With r²SCAN, we obtain for CaCdCu4O6 (Pmm2) (+3% biaxial strain in the (100) plane) an electronic density of states near the Fermi level (within about 0.4 eV) of 0.293 states/eV per atom, a strain energy E_s of 7.252 meV atom⁻¹ and a mean biaxial stress (tension positive) of 3.183 GPa.